First-principles data

MoTi3N4 (310) (space group Pm-3m) by DFT (r2SCAN) -> surface energy 1.70 J/m2
Mn3CuO4 (space group C2/m) by r²SCAN+U -> largest atomic moment 3.90 μB, magnetisation 0.00 T, lead of parallel spins over the best other order -100 meV per magnetic atom